a-In-Ga-O (cation ratio In:Ga = 3:1), In atom (with a share of the trapped electrons; neighbours O at 2.03, 2.15, 2.21, 2.34 and 2.48 Å; nearest metal In at 2.91 Å; 2.78 Å from the defect) at interstitial H (charge -1; as a hydroxyl; nearest metals In at 2.4 Å, In at 2.6 Å, In at 2.8 Å, In at 2.8 Å and In at 3.5 Å) by HSE06 ΔSCF on r2SCAN geometries (remark: not checked against measurements; a learned potential made the glass; it may ionize in a larger cell; metals trap two of the electrons, and in HSE06 such forms are almost never as stable as charge +1; includes a lasting rearrangement of the glass; without the cell's charged background, about 0.2 eV higher per unit of positive charge) => In 3d chemical shift in binding energy, referenced to the average of all In sites in the defect-free film -0.32 eV
amorphous InGaZnO_x (In/Ga/Zn molar ratio 1/1/2), metal with a share of the trapped electrons at interstitial H (charge -1; with two electrons trapped on metals) by LAK ΔSCF on r2SCAN geometries (remark: not checked against measurements; a learned potential made the glass; without the cell's charged background, about 0.2 eV higher per unit of positive charge; most sites may ionize in a larger cell; some sites aren't minima in HSE06; most sites include a lasting rearrangement of the glass; most sites are probably less stable than at charge +1) => In 3d ⟨ΔEb⟩ over 29 In sites (zero at the mean In binding energy of the film without defects) -0.52 eV, lowest In 3d chemical shift from the mean indium binding energy in the defect-free film (29 sites where the atom is indium) -1.18 eV, In 3d core-level shift (CLS) from the mean In 3d BE of the defect-free film, maximum across the 29 sites that are In 0.02 eV, mean In 3d core-level binding-energy shift over the 9 sites bonded to 3 O (relative to the In mean in the defect-free film) -0.41 eV, mean In 3d core-level binding-energy shift over the 14 sites bonded to 4 O (relative to the In mean in the defect-free film) -0.53 eV, mean In 3d core-level binding-energy shift over the 5 sites bonded to 5 O (relative to the In mean in the defect-free film) -0.65 eV
melt-quenched amorphous InGaZnO4 (quench rate 3 K/ps), In atom (with a share of the trapped electrons; neighbours O at 2.20, 2.27, 2.28, 2.29 and 2.41 Å; nearest metal Ga at 2.86 Å; 1.78 Å from the defect) at an O vacancy with one H 2.3 Å away (charge -1; as H on metal; the missing O was bonded to 2 In and 1 Ga; the metals nearest to the vacant site are Ga at 1.4 Å, In at 1.8 Å, In at 2.2 Å, Ga at 3.3 Å and Zn at 3.5 Å) by r2SCAN ΔSCF (remark: not checked against measurements; a learned potential made the glass; metals trap two of the electrons, and in HSE06 such forms are almost never as stable as charge +1; without the cell's charged background, about 0.2 eV higher per unit of positive charge) => In 3d chemical shift in binding energy, referenced to the average of all In sites in the defect-free film 0.04 eV
amorphous In2O3, In atom (neighbours O at 2.02, 2.05, 2.06 and 2.10 Å; nearest metal In at 3.20 Å; 2.22 Å from the defect) at an O vacancy (charge +2; the missing O was bonded to 3 In; nearest metals In at 2.2 Å, In at 2.4 Å, In at 2.6 Å, In at 3.0 Å and In at 3.4 Å) by LAK ΔSCF on r2SCAN geometries (remark: not checked against measurements; a learned potential made the glass; without the cell's charged background, about 0.2 eV higher per unit of positive charge) => In 3d chemical shift in binding energy, referenced to the average of all In sites in the defect-free film 0.58 eV
a-In-Zn-O (cation ratio In:Zn = 2:1), In atom (neighbours O at 2.01, 2.01, 2.05 and 2.08 Å; nearest metal In at 3.06 Å; 2.52 Å from the defect) at an O vacancy (charge +2; the missing O was bonded to 4 In; nearest metals In at 2.4 Å, In at 2.5 Å, In at 2.5 Å, In at 2.7 Å and Zn at 3.5 Å) by HSE06 ΔSCF on r2SCAN geometries (remark: not checked against measurements; a learned potential made the glass; without the cell's charged background, about 0.2 eV higher per unit of positive charge) => In 3d chemical shift in binding energy, referenced to the average of all In sites in the defect-free film 0.08 eV
amorphous In-Ga oxide (In:Ga = 1:1), nearest metal to an H on metal at interstitial H (charge -1) by LAK ΔSCF on r2SCAN geometries (remark: not checked against measurements; a learned potential made the glass; without the cell's charged background, about 0.2 eV higher per unit of positive charge; some sites include a lasting rearrangement of the glass; most sites probably have a lower form) => lowest In 3d chemical shift from the mean indium binding energy in the defect-free film (12 sites where the atom is indium) -0.80 eV, In 3d core-level shift (CLS) from the mean In 3d BE of the defect-free film, maximum across the 12 sites that are In 0.34 eV, mean core-level binding-energy shift ΔEB of In 3d (4 sites bonded to 4 O and 1 H, zero at the In average of the defect-free film) -0.13 eV, mean core-level binding-energy shift ΔEB of In 3d (6 sites bonded to 5 O and 1 H, zero at the In average of the defect-free film) -0.45 eV
a-In-Zn-O (cation ratio In:Zn = 1:1), metal with a share of the trapped electrons at interstitial H (charge -1; with two electrons trapped on metals) by HSE06 ΔSCF on r2SCAN geometries (remark: not checked against measurements; a learned potential made the glass; without the cell's charged background, about 0.2 eV higher per unit of positive charge; most sites may ionize in a larger cell; some sites aren't minima in HSE06; most sites include a lasting rearrangement of the glass; most sites are probably less stable than at charge +1) => In 3d ⟨ΔEb⟩ over 38 In sites (zero at the mean In binding energy of the film without defects) -0.46 eV, lowest In 3d chemical shift from the mean indium binding energy in the defect-free film (38 sites where the atom is indium) -1.18 eV, In 3d core-level shift (CLS) from the mean In 3d BE of the defect-free film, maximum across the 38 sites that are In 0.04 eV, mean In 3d core-level binding-energy shift over the 12 sites bonded to 3 O (relative to the In mean in the defect-free film) -0.49 eV, mean In 3d core-level binding-energy shift over the 19 sites bonded to 4 O (relative to the In mean in the defect-free film) -0.43 eV, mean In 3d core-level binding-energy shift over the 7 sites bonded to 5 O (relative to the In mean in the defect-free film) -0.46 eV
amorphous In-Ga-Zn oxide (In:Ga:Zn = 4:1:1), In atom (with a share of the trapped electrons; neighbours O at 2.08, 2.18, 2.21 and 2.23 Å; nearest metal In at 2.99 Å; 1.88 Å from the defect) at an O vacancy with one H 4.0 Å away (charge -1; as H on metal; the missing O was bonded to 4 In; the metals nearest to the vacant site are In at 1.7 Å, In at 1.9 Å, In at 2.0 Å, Zn at 3.7 Å and Ga at 3.8 Å) by LAK ΔSCF on r2SCAN geometries (remark: not checked against measurements; a learned potential made the glass; metals trap two of the electrons, and in HSE06 such forms are almost never as stable as charge +1; without the cell's charged background, about 0.2 eV higher per unit of positive charge) => In 3d chemical shift in binding energy, referenced to the average of all In sites in the defect-free film 0.06 eV
a-In-Zn-O (cation ratio In:Zn = 1:3), In atom (with a share of the trapped electrons; neighbours O at 2.03, 2.17 and 2.18 Å; nearest metal Zn at 2.51 Å; 3.35 Å from the defect) at interstitial H (charge -1; as a hydroxyl; nearest metals Zn at 2.5 Å, Zn at 2.6 Å, Zn at 2.7 Å, Zn at 2.7 Å and In at 2.9 Å) by LAK ΔSCF on r2SCAN geometries (remark: not checked against measurements; a learned potential made the glass; it may ionize in a larger cell; metals trap two of the electrons, and in HSE06 such forms are almost never as stable as charge +1; includes a lasting rearrangement of the glass; without the cell's charged background, about 0.2 eV higher per unit of positive charge) => In 3d chemical shift in binding energy, referenced to the average of all In sites in the defect-free film -0.50 eV
amorphous InGaZnO_x (In/Ga/Zn molar ratio 2/1/1), nearest metal to an H on metal at an O vacancy holding one H (charge -1; with two electrons trapped on metals) by r2SCAN ΔSCF (remark: not checked against measurements; a learned potential made the glass; without the cell's charged background, about 0.2 eV higher per unit of positive charge; most sites may ionize in a larger cell; some sites include a lasting rearrangement of the glass; most sites are probably less stable than at charge +1) => In 3d ⟨ΔEb⟩ over 10 In sites (zero at the mean In binding energy of the film without defects) -0.13 eV, lowest In 3d chemical shift from the mean indium binding energy in the defect-free film (10 sites where the atom is indium) -0.57 eV, In 3d core-level shift (CLS) from the mean In 3d BE of the defect-free film, maximum across the 10 sites that are In 0.15 eV, mean core-level binding-energy shift ΔEB of In 3d (6 sites bonded to 4 O and 1 H, zero at the In average of the defect-free film) -0.03 eV, mean core-level binding-energy shift ΔEB of In 3d (4 sites bonded to 5 O and 1 H, zero at the In average of the defect-free film) -0.29 eV, Zn 2p ⟨ΔEb⟩ over 13 Zn sites (zero at the mean Zn binding energy of the film without defects) 0.01 eV
amorphous In-Ga-Zn oxide (In:Ga:Zn = 2:1:2), In atom (with a share of the trapped electrons; neighbours O at 2.19, 2.20, 2.40 and 2.43 Å; nearest metal Zn at 2.85 Å; 1.94 Å from the defect) at an O vacancy (charge 0; the missing O was bonded to 1 In and 3 Zn; nearest metals Zn at 1.5 Å, In at 1.9 Å, Zn at 2.3 Å, Zn at 2.5 Å and Zn at 3.7 Å) by r2SCAN ΔSCF (remark: not checked against measurements; a learned potential made the glass) => In 3d chemical shift in binding energy, referenced to the average of all In sites in the defect-free film -0.13 eV
amorphous InGaZnO_x (In/Ga/Zn molar ratio 3/2/1), In atom (with a share of the trapped electrons; neighbours O at 2.11, 2.12, 2.21, 2.48 and 2.48 Å; nearest metal In at 3.02 Å; 4.49 Å from the defect) at an O vacancy holding one H (charge -1; as H on metal; the missing O was bonded to 2 In, 1 Ga and 1 Zn; nearest metals Zn at 1.8 Å, Ga at 2.0 Å, In at 2.2 Å, In at 2.6 Å and In at 3.3 Å) by LAK ΔSCF on r2SCAN geometries (remark: not checked against measurements; a learned potential made the glass; it may ionize in a larger cell; metals trap two of the electrons, and in HSE06 such forms are almost never as stable as charge +1; includes a lasting rearrangement of the glass; without the cell's charged background, about 0.2 eV higher per unit of positive charge) => In 3d chemical shift in binding energy, referenced to the average of all In sites in the defect-free film -0.60 eV
amorphous InGaZnO_x (In/Ga/Zn molar ratio 3/1/1), In atom (neighbours O at 2.10, 2.12, 2.22, 2.29 and 2.33 Å; H at 1.90 Å; nearest metal In at 3.25 Å; 1.9 Å from the defect) at interstitial H (charge -1; as H on metal; nearest metals In at 1.9 Å, In at 2.0 Å, Zn at 2.7 Å, Ga at 2.9 Å and In at 3.4 Å) by HSE06 ΔSCF on r2SCAN geometries (remark: not checked against measurements; a learned potential made the glass; usually not the lowest form at this charge; without the cell's charged background, about 0.2 eV higher per unit of positive charge) => In 3d chemical shift in binding energy, referenced to the average of all In sites in the defect-free film -0.32 eV
ZB InP, C_P–S_P pair, charge 0, atom: In with 1 C at 2.21 Å, 2 P at 2.58 Å and 1 S at 2.75 Å, 2.2 Å from the defect by r2SCAN ΔSCF (remark: such values missed their lab check, which had only other elements; one k-point can split like atoms by about 0.3 eV) => In 3d core-level binding energy shift from the defect-free crystal 0.08 eV, In 3d initial-state CLS vs. defect-free bulk 0.00 eV, final-state contribution to the In 3d core-level shift relative to the perfect crystal 0.08 eV
amorphous In-Ga-Zn oxide (In:Ga:Zn = 3:1:2), In atom (with a share of the trapped electrons; neighbours O at 2.23, 2.25, 2.28 and 2.30 Å; nearest metal Zn at 3.10 Å; 1.66 Å from the defect) at an O vacancy with one H 3.3 Å away (charge -1; as H on metal; the missing O was bonded to 3 In and 1 Zn; the metals nearest to the vacant site are In at 1.7 Å, In at 2.1 Å, In at 2.5 Å, In at 2.7 Å and Zn at 3.7 Å) by r2SCAN ΔSCF (remark: not checked against measurements; a learned potential made the glass; it may ionize in a larger cell; metals trap two of the electrons, and in HSE06 such forms are almost never as stable as charge +1; without the cell's charged background, about 0.2 eV higher per unit of positive charge) => In 3d chemical shift in binding energy, referenced to the average of all In sites in the defect-free film -0.45 eV
amorphous InGaZnO_x (In/Ga/Zn molar ratio 1/3/6), In atom (with a share of the trapped electrons; neighbours O at 2.07, 2.18, 2.27 and 2.44 Å; nearest metal Ga at 2.59 Å; 2.16 Å from the defect) at an O vacancy holding one H (charge -1; as H on metal; the missing O was bonded to 1 In, 1 Ga and 2 Zn; nearest metals Zn at 1.9 Å, Zn at 2.0 Å, Ga at 2.0 Å, In at 2.2 Å and Zn at 2.8 Å) by HSE06 ΔSCF on r2SCAN geometries (remark: not checked against measurements; a learned potential made the glass; it may ionize in a larger cell; metals trap two of the electrons, and in HSE06 such forms are almost never as stable as charge +1; without the cell's charged background, about 0.2 eV higher per unit of positive charge) => In 3d chemical shift in binding energy, referenced to the average of all In sites in the defect-free film -0.75 eV